Within DFT (r2SCAN), Fe3 Mg1 Mn3 P4 [P6̄m2] is found to have an interband ε2 (0.5 eV) of 39, an interband ε2 (0.75 eV) of 31, an interband ε2 (1 eV) of 29, an interband ε2 (1.25 eV) of 27, an interband ε2 (1.5 eV) of 25 and an interband ε2 (2 eV) of 19. Ir1 N1 Pt1 Sr2 [P4/mmm] was studied in DFT (r2SCAN), where its states at the Fermi level equals 0.19 per eV per atom.